First-principles data

- (0001)-oriented α-Al2O3 with its surface hydroxylated to 15.3 bridging OH per nm², O atom (in CH3O3S, which has no bond to the surface; bonded to S; accepting 2 H bonds from O) of reacted MeSO3H (split into CH3O3S (with no bond to the surface) and H (on O)), coverage 0.73 per nm²: r2SCAN ΔSCF on r2SCAN+rVV10 geometries (remark: not checked against measurements; other products may be lower) shift in oxygen 1s binding energy from that of oxygen bonded to sulfur in methanesulfonic acid vapor -2.26 eV, initial-state part of the O 1s shift (relative to O bonded to S in gaseous MeSO3H) -0.98 eV, final-state (screening) part of the O 1s shift (relative to O bonded to S in gaseous MeSO3H) -1.28 eV